Simulation summary

- Ga6PSb4As (C2): PBE0-1/3 volume 26.0 Å³ per atom
- Ni2InGa2 intermetallic (#164): MACE-MPA-0 (machine-learned potential) formation energy -0.27 eV per atom
- Ba2NiZn (R3m): DFT (r2SCAN) density of states within about 0.2 eV of the Fermi level 0.823 states/eV per atom, mean Fermi velocity 2.997 10⁵ m/s
- actinium cobalt tin oxide Ac2CoSnO6 (#12): CAM-B3LYP (remark: not the ground state) calculated widest gap near the Fermi level 6.965 eV, calculated gap between filled and empty levels 6.965 eV, largest spin moment on one atom 2.689 μB